First-principles data

Sn3Ge3N8 (space group R3) by PET-OMat-S (machine-learned potential) => Voigt–Reuss–Hill shear modulus 56.50 GPa, aggregate Young's modulus Y (VRH) 146.8 GPa, single-crystal elastic constant C11 203.5 GPa, single-crystal elastic constant C12 72.49 GPa, single-crystal elastic constant C13 72.51 GPa, single-crystal elastic constant C33 263.2 GPa
Na2HOI (space group Pnma) by DFT (PBEsol) => Voigt–Reuss–Hill shear modulus 5.18 GPa, aggregate Young's modulus Y (VRH) 13.59 GPa, Poisson's ratio νH in the Hill approximation 0.311, polycrystalline longitudinal elastic wave velocity vl 2.679 km/s, shear sound speed (polycrystalline) 1.403 km/s
Ga4Te2SeS (space group P3m1) by DFT-LDA => Voigt–Reuss–Hill shear modulus 16.81 GPa, aggregate Young's modulus Y (VRH) 42.68 GPa, single-crystal elastic constant C11 88.48 GPa, single-crystal elastic constant C12 26.52 GPa, single-crystal elastic constant C13 15.17 GPa
Bi2RuFeO6 (bismuth ruthenium iron oxide) (space group R3) by MACE-MPA-0 (machine-learned potential) => Voigt–Reuss–Hill shear modulus 39.74 GPa, aggregate Young's modulus Y (VRH) 105.4 GPa, single-crystal elastic constant C11 169.3 GPa, single-crystal elastic constant C12 98.33 GPa, single-crystal elastic constant C13 68.71 GPa, single-crystal elastic constant C33 122.5 GPa